DFT results

## SnNi$_2$Zr$_2$ (100) (P4$_2$/mnm, No. 136), 7.0-Å-thick slab
r2SCAN results
specific surface energy: 2.0 J/m2

## Ga$_2$NiRh$_3$ (11$\bar{2}$0) (P$\bar{3}$m1, No. 164), 8.4-Å-thick slab
MACE-MPA-0 (machine-learned potential) results
specific surface energy: 1.6 J/m2

## Ti4N3 (I4/mmm), (100) surface, 4.2 Å film
HISS results
remark: doubtful: it includes the strain energy of another functional's geometry
specific surface energy: 1.7 J/m2

## Hg$_2$CdS$_2$Se (010) (Cmc2$_1$, No. 36), 10.9-Å-thick slab
r2SCAN+SOC results
remark: doubtful: it includes the strain energy of another functional's geometry
specific surface energy: 0.2 J/m2

## γ-CuTi-type AgTi (101), 5.4-Å-thick slab
rMS-RPBEl results
remark: doubtful: it includes the strain energy of another functional's geometry
specific surface energy: 1.6 J/m2

## ordered In$_{0.2}$Ga$_{0.8}$As (010) (Cm, No. 8), 4.1-Å-thick slab
PET-OMat-S (machine-learned potential) results
specific surface energy: 0.4 J/m2

## GaLa$_3$Si (010) (P2$_1$/m, No. 11), 9.7-Å-thick slab
r2SCAN results
remark: doubtful: it includes the strain energy of another functional's geometry
specific surface energy: 0.9 J/m2

## Al$_4$Pd$_5$Ta (101) (P4/mmm, No. 123), 5.8-Å-thick slab
PBEsol results
specific surface energy: 2.0 J/m2

## AlAuNiHf (10$\bar{1}$0) (P$\bar{3}$m1, No. 164), 3.7-Å-thick slab
HSE06 results
remark: doubtful: it includes the strain energy of another functional's geometry
specific surface energy: 2.2 J/m2

## AgPt$_2$ (10$\bar{1}$1) (P$\bar{3}$m1, No. 164), 13.6-Å-thick slab
HSE06 results
remark: doubtful: it includes the strain energy of another functional's geometry
specific surface energy: 1.7 J/m2

## CoFeSrSi$_2$ (100) (I$\bar{4}$m2, No. 119), 7.9-Å-thick slab
PBEsol results
specific surface energy: 1.8 J/m2

## Sc5Ag4Zn (P4/mmm), (110) surface, 9.5 Å film
r2SCAN+D3(BJ) results
remark: doubtful: it includes the strain energy of another functional's geometry
specific surface energy: 1.6 J/m2

## CoW (11$\bar{2}$0) (R$\bar{3}$m, No. 166), 6.7-Å-thick slab
EAM (force field) results
specific surface energy: 2.5 J/m2

## La$_6$GeSe$_5$ (010) (C2/m, No. 12), 6.4-Å-thick slab
PBEsol results
specific surface energy: 0.9 J/m2

## Zr4TaN4 (I4/m), (001) surface, 4.6 Å film
PET-MAD-S 1.6 (machine-learned potential) results
specific surface energy: 1.8 J/m2

## NiWTi$_2$ (110) (P4/mmm, No. 123), 10.9-Å-thick slab
r2SCAN results
specific surface energy: 2.4 J/m2

## BaSi$_2$ (10$\bar{1}$1) (P6/mmm, No. 191), 11.6-Å-thick slab
MACE-MPA-0 (machine-learned potential) results
specific surface energy: 0.4 J/m2

## CoZnSn (Ama2), (100) surface, 10.3 Å film
MACE-MPA-0 (machine-learned potential) results
specific surface energy: 1.0 J/m2

## Pt5PdCu6 (P2/m), (001) surface, 19.5 Å film
vdW-DF2 results
remark: doubtful: it includes the strain energy of another functional's geometry
specific surface energy: 0.8 J/m2

## ZnPdRhY (110) (F$\bar{4}$3m, No. 216), 11.4-Å-thick slab
r2SCAN+D3(BJ)-ATM results
specific surface energy: 1.4 J/m2

## Ga$_5$YLa$_4$ (110) (P4/mmm, No. 123), 7.8-Å-thick slab
AM05 results
remark: doubtful: it includes the strain energy of another functional's geometry
specific surface energy: 1.1 J/m2

## Sn$_2$GaSb (110) (I$\bar{4}$2d, No. 122), 11.2-Å-thick slab
r2SCAN results
specific surface energy: 0.6 J/m2

## FeMnGe (010) (Pmmn, No. 59), 7.5-Å-thick slab
PBEsol+SOC results
remark: doubtful: it includes the strain energy of another functional's geometry
specific surface energy: 2.3 J/m2

## Pt$_2$CoRh (11$\bar{2}$0) (R$\bar{3}$m, No. 166), 8.1-Å-thick slab
LDA results
remark: doubtful: it includes the strain energy of another functional's geometry
specific surface energy: 2.9 J/m2

## Y4RuCu2Zn (R-3m), (11-20) surface, 4.9 Å film
r2SCAN results
specific surface energy: 1.1 J/m2

## InPO$_4$ (100) (I$\bar{4}$, No. 82), 5.2-Å-thick slab
PBEsol results
specific surface energy: 0.3 J/m2

## Nb$_2$TaC$_2$ (11$\bar{2}$0) (R$\bar{3}$m, No. 166), 6.3-Å-thick slab
HSEsol+SOC results
remark: doubtful: it includes the strain energy of another functional's geometry
specific surface energy: 3.7 J/m2

## Au$_8$Ni (001) (I4/mmm, No. 139), 6.0-Å-thick slab
EAM (force field) results
specific surface energy: 1.1 J/m2

## Ga$_6$Hf$_{10}$N (10$\bar{1}$1) (P$\bar{3}$1m, No. 162), 8.7-Å-thick slab
r2SCAN results
specific surface energy: 2.1 J/m2

## HfTi3Ga2 (Pmc21), (110) surface, 9.5 Å film
rev-vdW-DF2 results
remark: doubtful: it includes the strain energy of another functional's geometry
specific surface energy: 2.1 J/m2

## In$_4$Ag$_2$Au$_3$ (11$\bar{2}$0) (P3m1, No. 156), 6.7-Å-thick slab
r2SCAN+D3(BJ) results
remark: doubtful: it includes the strain energy of another functional's geometry
specific surface energy: 0.9 J/m2

## SnAuSb$_2$ (100) (Cmmm, No. 65), 5.9-Å-thick slab
r2SCAN results
specific surface energy: 0.3 J/m2